{"compound": "SiHMe3 adsorbed on Si(111), with one H on each top Si atom", "system": "molecularly adsorbed at 0.87 per nm²", "method": "HSE06-D3//r²SCAN+rVV10", "remark": "not checked against measurements", "adsorption energy (negative if bound) [eV]": -0.36}
{"compound": "(2,4-dimethylpentadienyl)(ethylcyclopentadienyl)ruthenium adsorbed on amorphous SiO2 with 2.1 OSiMe3 and 2.1 OH per nm²", "system": "coverage 0.69 per nm², intact", "method": "RPBE-D3//r²SCAN+rVV10", "remark": "not checked against measurements; distant slab atoms move, so it may depend on the cell's size; one small patch, and a learned potential made the glass; the surface is metastable, as it has a lower form", "adsorption energy (negative if bound) [eV]": -0.74}
{"compound": "SiMe3(NEt2) adsorbed on hydroxylated monoclinic HfO2(-111), with 2.3 terminal OH and 2.3 bridging OH per nm²", "system": "molecularly adsorbed at 0.76 per nm²", "method": "RPBE-D3//r²SCAN+rVV10", "remark": "not checked against measurements", "adsorption energy (negative if bound) [eV]": -0.94}
{"compound": "(3-dimethylaminopropyl)dimethylindium adsorbed on hydroxylated α-Al2O3(0001), with 15.3 bridging OH per nm²", "system": "coverage 0.73 per nm², intact", "method": "RPBE-D3//r²SCAN+rVV10", "remark": "not checked against measurements", "adsorption energy (negative if bound) [eV]": -0.78}